* LiO (P-62m), neutral O vacancy (site 1 of 2), 36-atom cell, Li-rich: revPBE formation energy E$_f$ -2.34 eV
* ScGaBiAlO$_6$ (R3): DFT (r2SCAN) mean atomic volume 10.9 Å3/atom
* Y$_3$Sc$_5$N$_8$ (Cmm2): DFT (LDA) lattice parameter a 6.475 Å, length of lattice vector b 9.200 Å, lattice parameter c 6.497 Å
* TiMo$_3$C$_3$N (P3m1): AM05 (remark: doubtful: it includes the strain energy of another functional's geometry) mixing energy relative to TiMo$_3$N$_4$ and TiMo$_3$C$_4$ in the P$\bar{6}$m2 structure 11.87 meV per atom
* ordered PtGe$_{0.5}$Si$_{0.5}$ (Pmn2$_1$): PET-MAD-S 1.6 (machine-learned potential) mean atomic volume 15.8 Å3/atom
* chalcopyrite CdGeAs$_2$, (110) slab, 6.4 Å thick layer: DFT (PBE) valence band maximum below the vacuum level 5.08 eV
* Zr$_2$TiSnN$_4$Cl$_4$ (Fmm2): r2SCAN+rVV10 calculated largest energy gap near the Fermi level 1.704 eV, calculated highest occupied to lowest unoccupied eigenvalue gap 1.704 eV
* NaNbSeS (P$\bar{6}$m2), (11$\bar{2}$0) slab, 5.1 Å thick layer: DFT (PBE) calculated band gap 0.00 eV
* SnGeO4 (P2/c), (001) surface, 10.1 Å film: PBE+D3(BJ) valence band maximum below the vacuum level 7.37 eV
* WMoTe3Se, sheet: rev-vdW-DF2 (remark: doubtful) valence band maximum below the vacuum level 5.22 eV
* Sr2ZrRuO6 (P4/mmm): WC calculated band gap 0.00 eV
* TiTaSi$_4$ (F222), Ga substituting for Si (GaSi) (10-fold site), on 1 of 24 sublattice sites: DFT (PBEsol) D(E) averaged from about 0.4 eV below to about 0.4 eV above E$_F$ 0.264 states/eV per atom